Calculated properties

Formula	System	Method	Remark	Result
gas-phase reaction Ge(NEt2)4 + NH3 → Ge(NH2)(NEt2)3 + HNEt2	-	PBE0-D3(BJ)	not checked against measurements; the barrier from the reactants' complex may be much higher	ΔH‡ (298 K), one step, relative to separated reactants 134.6 kJ/mol; entropy change from separated reactants to the transition state of one step (298 K, 1 bar) -174 J/(mol K)
homogeneous gas reaction RuOF$_4$ + NH$_3$ → Ru(NH$_2$)(OH)F$_4$ (addition route)	-	PBE0-D3(BJ)//ωB97X-D3(BJ)	not checked against measurements; spin-contaminated	enthalpy of the singlet transition state relative to the separated reactants at 298 K 121.1 kJ/mol
gas-phase reaction PH2Ph → PH + C6H6	-	CCSD(T)//PBE0-D3(BJ)	not checked against measurements; a structure keeps a stray imaginary mode; a large T1 diagnostic; the products need a change of spin	one-step enthalpic barrier at 298 K 245.2 kJ/mol
gas-phase reaction GaH2(NiPr2) → GaH3 + iPrN=CMe2	-	CCSD(T)//PBE0-D3(BJ)	not checked against measurements	one-step enthalpic barrier at 298 K 134.6 kJ/mol
gas-phase reaction BiH2(OMe) → BiH + MeOH	-	CCSD(T)//PBE0-D3(BJ)	not checked against measurements; the products need a change of spin	one-step enthalpic barrier at 298 K 146.4 kJ/mol
gas-phase reaction BeEt2 → BeHEt + C2H4	-	CCSD(T)//PBE0-D3(BJ)	not checked against measurements	one-step enthalpic barrier at 298 K 136.5 kJ/mol
gas-phase reaction AlH(CH3)2 → Al(CH2)(CH3) + H2	-	r2SCAN+rVV10//PBE0-D3(BJ)	the same calculation in ωB97M-V missed its lab check on main-group barriers; the saddle lies below the separated products	enthalpy barrier at 298 K for one step 270.2 kJ/mol
protonolysis reaction NbF$_5$ + HN(CH$_3$)$_2$ → Nb(N(CH$_3$)$_2$)F$_4$ + HF in the gas phase	-	r2SCAN-D4//ωB97X-D3(BJ)	the same calculation in ωB97M-V missed its lab check on activation energies; the saddle lies below the separated products	enthalpy of the singlet transition state relative to the separated reactants at 298 K 36.7 kJ/mol
gas-phase reaction Mo(N(CH3)2)4 + cyclo[CH2SiH2CH2SiH2] → Mo(CH2SiH2CH2SiH2N(CH3)2)(N(CH3)2)3	second reactant: a molecular model of a carbosilane ring of two Si; surface modeled: a low-k organosilicate	PW6B95-D3(BJ)//ωB97X-D3(BJ)	not checked against measurements; another of the model's groups binds in the highest saddle, which may lie too low	enthalpy of the singlet transition state relative to the separated reactants at 298 K 36.8 kJ/mol
homogeneous gas reaction MoO$_2$I$_2$ + Si$_2$H$_6$ → MoO(SiH$_3$O)(SiH$_3$)I$_2$ (addition route)	-	CCSD(T)//ωB97X-D3(BJ)	not checked against measurements; its basis overbinds saddles with such heavy atoms, so the barrier is probably too low	enthalpy of the singlet transition state relative to the separated reactants at 298 K 130.1 kJ/mol
homogeneous gas reaction OsO$_4$ + CH$_4$ → OsO$_2$(CH$_3$O)(OH) (addition route)	-	CCSD(T)//ωB97X-D3(BJ)	not checked against measurements; its basis overbinds saddles with such heavy atoms, so the barrier is probably too low	enthalpy of the singlet transition state relative to the separated reactants at 298 K 175.1 kJ/mol
the gas-phase reaction Ru(cyclo[CHCHCHCHN])(EtCp) + Si(OH)4 → Ru(cyclo[CHCHCHCHN])(OSi(OH)3) + EtCpH	second reactant: a molecular model of a silanol, in a model with no Si-H; surface modeled: silica; EtCpH: 1-ethylcyclopentadiene	ωB97M-V//ωB97X-D3(BJ)	not checked against measurements; the saddle lies below the separated products	enthalpy of the singlet transition state relative to the separated reactants at 298 K 176.3 kJ/mol